Simulation summary

## O vacancy close to the interface between SiO2 and the underlying Si3N4, 1.4 Å into the amorphous SiO2 from interface 2, at a site bonded to 2 Si
HSE06 results
remark: one site in one model; a metastable level; the defect moves or rebonds away from this site; this method missed its lab check
defect level (+1/0) above E_V of a-Si3N4: 0.10 eV
conduction band minimum of amorphous Si3N4 minus the (+1/0) charge transition level: 4.35 eV
defect level (+1/0) above E_V of a-SiO2: 2.43 eV
conduction band minimum of amorphous SiO2 minus the (+1/0) charge transition level: 5.04 eV